Simulation summary

ScAuZnAl in F-43m, (110) surface, 9.1 Å film by MGGAC => work function 4.2 eV
rhombohedral dibismuth triselenide in R-3m, Ga dopant on a Bi site, 1 in every 14 substituted by r2SCAN+D3(BJ) => lattice constant a 4.131 Å, lattice constant c 29.54 Å, mean distance from the doped site to its 6 nearest neighbours 3.104 Å, change in volume per atom -0.057 %
CaRuGa2 in Pnma, (100) surface, 7.3 Å film by r²SCAN => surface energy 1.3 J/m²
Sr2InAs2 in Cmc21, (100) slab, 4.3 Å thick film by r²SCAN => density of states within about 0.2 eV of the Fermi level 0.923 states/eV per atom
Au4Ag2Li2Cd in C2/m by r2SCAN+D4+SOC (remark: doubtful: it includes the strain energy of another functional's geometry) => energy of mixing from Au4Ag2Li3 and Au4Ag2Cd3 in the C2/m structure -11.57 meV/atom
RbAu3Si in R3m, (11-20) surface, 6.8 Å film by SevenNet-0 (machine-learned potential) => surface energy 0.4 J/m²
CaRuO4 in I41/amd, Os dopant on a Ru site, 1 in every 8 substituted by LDA (remark: doubtful: it includes the strain energy of another functional's geometry) => substitution energy -0.3 eV
Hf5C3Sn2 in P-1, neutral Sn-on-Hf antisite defect (site 2 of 3), 30-atom simulation cell by r²SCAN => mean outward shift of the defect site's first shell of neighbours 0.102 Å, largest shift of a host atom 0.137 Å
BaTeI in Immm by r²SCAN => calculated band gap 1.2 eV
Hf2FeCo6 in C2/m by r²SCAN => calculated band gap 0.0 eV
WMo2S5Te in Cm by HSE06+D3(BJ) => calculated smallest direct gap 2.009 eV, hole mass (harmonic mean over directions) 0.789 m_e
K2SrBe2F8 in R-3m, Ga dopant on a Be site, 1 in every 8 substituted by HISS (remark: doubtful: differences from other cells or methods may come from unequal k-meshes, smearings or other settings) => largest spin moment on one atom 0.171 μB
NaAgGa2Te4 in I-4 by HSE06 => calculated band gap 1.6 eV
eta-carbide Nb3Cr3C, Ti dopant on a Cr site (6-fold site), 1 in every 12 substituted by HSE06 => substitution energy -0.8 eV
MgSnCoF6 in P312 by r²SCAN => calculated band gap 1.8 eV
ZrWN in P4/nmm, neutral N interstitial, 24-atom cell by HSE12 => density of states within about 0.4 eV of the Fermi level 0.443 states/eV per atom